Simulation summary

Compound, Space group, Case, Theory, Remark, Result
Zr₃Te, P4₂/n, -, r2SCAN, -, heat of formation -0.56 eV/atom
monazite-type lanthanum arsenate(010) slab, -, -, r2SCAN, -, semilocal ionisation potential IP = E_vac − EV 7.56 eV; E_vac − E_CBM (semilocal DFT) 2.42 eV
Ti₂LaRbO₆, Pm3̄m, -, r2SCAN+rVV10, -, heat of formation -3.36 eV/atom
Ga₂Hg₃S₆, C2, -, DD-r2SCANH with spin-orbit coupling, -, difference between the lowest direct and fundamental band gaps (E_dir − Eg) in DD-r2SCANH 0.00 eV
CaO3, Aea2, (211) surface, r2SCAN+rVV10, may be polar, specific surface energy 1.19 J m⁻²
FeCoSi2, P21, -, r2SCAN, -, maximum local moment m_max 0.74 μ_B; net magnetization 0.28 T; spin polarization ratio at the Fermi energy (absolute value) 43 %; E(lowest non-FM order) − E(FM) 24 meV per magnetic atom
Ni₁₁Zn₂O₁₃(011) slab, Immm, -, r2SCAN+U, -, specific surface energy 1.31 J m⁻²
Sc3V13C14, R32, -, r2SCAN, -, incompressibility 234 GPa
MgPb₂CaTe₂O₁₂, Cmm2, -, r2SCAN+rVV10, -, incompressibility 149 GPa
Ti5Si3, P63/mcm, -, PBEsol, -, total magnetic moment per atom 0.00 μB per atom
RhNiTa₆(321) slab, Pm3̄, spin-unpolarized, r2SCAN, -, workfunction 4.04 eV
Ta₃C₂As₂, R3̄m, -, r2SCAN, -, ρ 11.82 g cm⁻³; signed distance to the hull of all other phases (positive above) 221 meV per atom; E_coh 6.77 eV/atom; electronic density of states at the Fermi level N(EF) 0.51 per eV per atom
Sn₄Ta₃Hf₆C₆(0001) slab, R3̄m, -, r2SCAN, -, workfunction 5.05 eV
magnesium gallate (MgGa₂O₄), P4₁22, -, HSE06, -, heat of formation -2.25 eV/atom
Sn₃Hf₂Sc₃, Pnma, -, r2SCAN, -, incompressibility 90 GPa
VK₂RbO₄, P2₁3, -, r2SCAN, -, ρ 3.20 g cm⁻³; E_coh 4.66 eV/atom